PBE0-D3(BJ)//ωB97X-D3(BJ) gives the reactant complex of the gas-phase reaction Hf(MeCp)2(CH3)2 + Si(OH)(CH3)(OSiH3)2 → Hf(OSi(CH3)(OSiH3)2)(MeCp)(CH3)2 + MeCpH (singlet; second reactant: a molecular model of a silanol beside a methyl; surface modeled: a low-k organosilicate; MeCpH: 1-methylcyclopentadiene) (remark: not checked against measurements) an enthalpy at 298 K relative to the separated reactants of -30.4 kJ/mol.
ωB97M-V//ωB97X-D3(BJ) predicts that the reactant complex of the gas-phase protolysis Cu(iPr-amd) + (CH3)2NNH2 → Cu(CH3N(CH3)NH) + HiPr-amd (singlet; HiPr-amd: N,N'-diisopropylacetamidine, iPr-amd: N,N'-diisopropylacetamidinate) (remark: not checked against measurements) has an enthalpy at 298 K relative to the separated reactants of -129.7 kJ/mol.